InGa4PSb4 (Cm, monoclinic) by SevenNet-0 (machine-learned potential) → bulk elastic modulus 43 GPa
Pb2TeSe (Pmc21, orthorhombic), (110) slab, 12.9 Å thick layer by PBEsol → mean NN distance 2.949 Å, distance between the top and bottom atomic planes of the slab 9.775 Å, smallest interatomic separation 2.842 Å
Ti3Nb2CN4 (Cm) by PBEsol → density of states within about 0.4 eV of the Fermi energy 0.399 states/eV per atom
In2GaAs3 (Imm2, orthorhombic), (100) slab, 4.2 Å thick layer by PBEsol → calculated electronic band gap 1.5 eV
SrAu2O4 (I41/a, tetragonal) by revPBE → ΔEf -1.0 eV atom⁻¹
Al3As2Bi (I-4m2, tetragonal), (100) slab, 10.4 Å thick layer by PBEsol → mean NN distance 2.496 Å, distance between the top and bottom atomic planes of the slab 9.297 Å, smallest interatomic separation 2.424 Å
IrPtO4 (P-421m, tetragonal), (100) slab, 4.6 Å thick layer by PBE → work function 6.4 eV
TiPtSi2 (Pmn21, orthorhombic), (100) slab, 6.1 Å thick layer by optB88-vdW → work function 4.8 eV
Al2AsP (P-4m2, tetragonal), Ga_Al, 1 out of 16 by PBE0@PBE → calculated largest spacing between adjacent energy levels near the Fermi level 2.542 eV, calculated gap between the highest occupied and lowest unoccupied levels 2.542 eV
ZrTi2N3 (I4/mmm) by PBE → density of states within about 0.4 eV of the Fermi energy 0.414 states/eV per atom
Ni3PdSi4 (Pm, monoclinic) by PBEsol → a 5.207 Å, unit-cell parameter b 3.393 Å, unit-cell parameter c 5.671 Å, lattice angle β of the conventional cell 90.29 °
MgZn2O3 (I-4m2, tetragonal), neutral Va_O (next to 4 Zn), supercell size: 30 atoms, reference: pure elements by vdW-DF-cx → formation enthalpy 4.4 eV
WMoSSe3 (Cm, monoclinic), neutral W_Mo (next to 3 S and 3 Se), supercell size: 24 atoms, reference: pure elements by PBE+D3(BJ) → formation enthalpy 0.3 eV
BiSbS3 (R3m, rhombohedral), ultrathin sheet, 3 layers thick by LDA (remark: doubtful) → electron affinity 5.5 eV
Si3C2 (Cm, monoclinic) by PBE → density of states within about 0.4 eV of the Fermi energy 0.161 states/eV per atom
GaAl2 (C2/m, monoclinic), (100) slab, 7.0 Å thick layer by PBEsol → γ_surf 0.7 J/m2
Mg2SnSiN4 (I-4, tetragonal), neutral Mg_Si, periodic cell with 40 atoms by PBE → total magnetization of the cell 2 μB, largest atomic spin magnetic moment 0.113 μB
NaIO2F2 (Cmcm, orthorhombic), Hg_Na, 1 out of 4 by PBEsol (remark: doubtful) → total magnetization of the cell 1.001 μB
Ge5Si3 (P3m1, trigonal) by SevenNet-0 (machine-learned potential) → mean atomic volume 22 Å3/atom
LaPtSb (F-43m, cubic) by r²SCAN → highest Gamma-point phonon wavenumber of the calculated cell 168.1 cm^-1
HfTi2N2O (I4mm, tetragonal) by SevenNet-0 (machine-learned potential) → ΔEf -2.0 eV atom⁻¹
TaTiSi2, thin (010)-oriented layer, film thickness ~10 Å, plane indexed on the ordered lattice by PBE → work function 4.2 eV
WGeSi (Cm) by PET-OMat-S (machine-learned potential) → ΔEf -0.1 eV atom⁻¹
Zr3Ga2 (P4/mbm) by LDA (remark: doubtful: it includes the strain energy of another functional's geometry) → ΔEf -0.6 eV atom⁻¹
PtSTe (P-3m1) by r²SCAN → density of states within about 0.4 eV of the Fermi energy 0.388 states/eV per atom
rhombohedral arsenic, neutral Va_As, supercell size: 32 atoms, reference: pure elements by LDA (remark: doubtful: it includes the strain energy of another functional's geometry) → formation enthalpy 1.7 eV
TiSnS4 (Imma), (110) surface, 5.1 Å film by HSE06 → IP 6.7 eV
WC-type molybdenum mononitride, (11-20) slab, 4.3 Å thick layer by LDA (remark: doubtful: it includes the strain energy of another functional's geometry) → γ_surf 2.5 J/m2
tungsten (W), thin (111)-oriented layer, thickness ≈ 7 Å, Ta substituted for the outermost W by r2SCAN+rVV10 → work function 3.7 eV
ZrSi2N4 (Pm, monoclinic) by PBEsol → ΔEf -1.1 eV atom⁻¹
lithium iodate (LiIO3) (P63, hexagonal), (10-10) slab, 4.7 Å thick layer by WC (remark: doubtful: it includes the strain energy of another functional's geometry) → γ_surf 0.4 J/m2
VNbO4 (Imm2), (100) surface, 3.9 Å film by SevenNet-l3i5 (machine-learned potential) → γ_surf 0.4 J/m2